[DFT (r2SCAN)] Si (space group Fd-3m), interstitial La at the 90° Shockley partial, Burgers vector 1/6⟨112⟩, line along ⟨110⟩, glide plane (111), core structure: glide set, with the single-period reconstruction, one defect per 15.4 Å of line: nearest-neighbor distance of La at the dislocation core, charge state +1 = 2.76 Å, Löwdin atomic charge of La at the dislocation core (defect charge state +1) = 0.11 e, lowest-energy site to core center distance (q = +1) = 3.3 Å, ΔV/V (Voronoi) of its most favorable site in the clean core (q = +1) = 1.2 %
[DFT (r2SCAN)] an extra La atom in amorphous Al3O3N, charge +2, mean over cells' lowest sites (remark: this method missed its lab check; a learned potential made the glass; charge or spin leaves the guest in some cells): nearest-neighbor distance of La = 2.27 Å